Calculated properties

We ran r²SCAN+SOC on a neutral Ta-on-Nb antisite (site 6 of 6) in TaNb6C3N4 (Cm) (42-atom cell) and found that its density of states within about 0.4 eV of the Fermi level is 0.458 states/eV per atom. When a neutral Sc vacancy (next to 2 As and 3 S) in Sc8As4S3 (C2/m) (30-atom cell) is calculated with DFT-HSE06, the density of states within about 0.4 eV of the Fermi level is 0.287 states/eV per atom. When triclinic Ta2AgF12 (P-1) is calculated with SG4, the density of states within about 0.4 eV of the Fermi level is 0.223 states/eV per atom. When Zn_Pd in orthorhombic ordered NbPd2In0.5Ga0.5 (Pmmm) (1-in-16 replacement) is calculated with HSE12s, the density of states within about 0.4 eV of the Fermi level is 0.527 states/eV per atom.